r²SCAN predicts that a neutral Se-on-S antisite defect (SeS) in HgCd₂S₂Se (space group I4̄m2, no. 119) (30-atom host supercell, chemical potentials taken from the elemental phases) has a defect formation enthalpy ΔHf of 0.02 eV.